Calculated properties

Compound; Symmetry; Functional; Remark; E_f [eV/atom]
Mo6ZnSi; Pm-3; rev-vdW-DF2; -; -0.15
AgAuGa2Se4; I-4, no. 82; SCAN+rVV10; doubtful: it includes the strain energy of another functional's geometry; -0.38
Cs4BeP2; R-3m; BEEF-vdW; -; -0.38
BiPSe2I2; Pm, no. 6; DFT (r2SCAN); doubtful: it includes the strain energy of another functional's geometry; -0.30
Ta4Nb2V; Cmmm, no. 65; DFT (r2SCAN); -; 0.08
Zn4AuCu; P4/mmm, no. 123; PET-MAD-S 1.6 (machine-learned potential); -; -0.13
PtAuZn; I4mm, no. 107; PET-OMat-S (machine-learned potential); -; -0.29
KTlPb2Cl6; R3, no. 146; PET-MAD-S 1.6 (machine-learned potential); -; -1.54
Ba2Pd3P; Pmm2, no. 25; hybrid DFT (HSE06); doubtful: it includes the strain energy of another functional's geometry; -0.83
Hg2SnGeAs4; I-42m, no. 121; TM; -; 0.10
PdPtCl6; R-3, no. 148; DFT-PBEsol; -; -0.44
Zn2OS; I-42d; DFT (r2SCAN); -; -1.25